r2SCAN-D4//ωB97X-D3(BJ) predicts that the gas-phase dissociative ionization e⁻ + TaCl(NMe2) → Ta(NMe2) + Cl⁺ + 2 e⁻ (remark: not checked against measurements; a ground state's spin is unsure) has a thermodynamic threshold energy at 0 K of 18.21 eV. PBE0-D3(BJ)//ωB97X-D3(BJ) predicts that the gas-phase DI process e⁻ + AlH(SiH$_{3}$) → 2e⁻ + AlH⁺ + SiH$_{3}$ (remark: not checked against measurements) has a thermodynamic threshold energy at 0 K of 9.81 eV. r2SCAN-D4//ωB97X-D3(BJ) gives the gas-phase dissociative ionization e⁻ + GaCl(NMe2) → Ga(NMe2) + Cl⁺ + 2 e⁻ (remark: not checked against measurements) a thermodynamic threshold energy at 0 K of 15.69 eV. PBE0-D3(BJ)//ωB97X-D3(BJ) gives the gas-phase ion-pair formation e⁻ + RhCp(OH2) → RhCp⁻ + H2O⁺ + e⁻ (remark: not checked against measurements) a thermodynamic threshold energy at 0 K of 12.32 eV. r2SCAN-D4//ωB97X-D3(BJ) predicts that the gas-phase dissociative ionization e⁻ + AlBr3(NCMe) → AlBr3 + MeCN⁺ + 2 e⁻ (NCMe: acetonitrile) (remark: not checked against measurements) has a thermodynamic threshold energy at 0 K of 12.91 eV. CCSD(T)//ωB97X-D3(BJ) gives the gas-phase dissociative electron attachment e⁻ + AlH3(SMe2) → AlH2(SMe2) + H⁻ (remark: not checked against measurements) a thermodynamic threshold energy at 0 K of 2.94 eV. ωB97M-V//ωB97X-D3(BJ) predicts that the EI fragmentation ZrO + e⁻ → O⁺ + Zr + 2e⁻ in the gas phase (remark: not checked against measurements; a ground state's spin is unsure; spin-contaminated; an atom's spin-orbit lowering may be too small) has a thermodynamic threshold energy at 0 K of 21.39 eV. ωB97M-V//ωB97X-D3(BJ) gives the gas-phase ion-pair formation e⁻ + RhMeCl2 → RhMeCl⁺ + Cl⁻ + e⁻ (remark: not checked against measurements; a ground state's spin is unsure) a thermodynamic threshold energy at 0 K of 8.05 eV. PBE0-D3(BJ)//ωB97X-D3(BJ) predicts that the gas-phase dissociative ionization e⁻ + PCl2(OEt) → PCl(OEt)⁺ + Cl + 2 e⁻ (remark: not checked against measurements) has a thermodynamic threshold energy at 0 K of 10.99 eV. r2SCAN-D4//ωB97X-D3(BJ) predicts that the gas-phase dissociative electron attachment e⁻ + GeEt2Cl2 → GeEt2Cl + Cl⁻ (remark: not checked against measurements) has a thermodynamic threshold energy at 0 K of 0.67 eV. B2GP-PLYP-D3(BJ)//ωB97X-D3(BJ) gives the gas-phase dissociative electron attachment e⁻ + Co(NH2)(chd) → Co(chd)⁻ + NH2 (chd: 1,3-cyclohexadiene) (remark: not checked against measurements; a ground state's spin is unsure; spin-contaminated) a thermodynamic threshold energy at 0 K of 2.87 eV. r2SCAN-D4//ωB97X-D3(BJ) gives the gas-phase dissociative ionization e⁻ + EtCOOH → CH3CH2CO2⁺ (rearranged) + H + 2 e⁻ (parent molecule: propionic acid) a thermodynamic threshold energy at 0 K of 11.70 eV.